DFT results

When K5Mo11O31 (space group P1) is calculated with r2SCAN+U (remark: the magnetic order is undecided), the site magnetic moment (max.) is 0.97 Bohr magnetons, the μ_0M_s is 0.04 T, the abs((N_↑ − N_↓)/(N_↑ + N_↓)) at EF is 26 % and the energy advantage of parallel spin alignment over the best alternative arrangement is -50 meV per magnetic atom.